According to HSE06, the chromium niobium hafnium nitride Cr3NbHf2N6 in P3m1 has a magnetic moment of 0.6 μB per atom.
At the r2SCAN level, intermetallic Co2PdMn4 in I4mm (remark: not the ground state; doubtful) shows a magnetic moment of 1.4 μB per atom.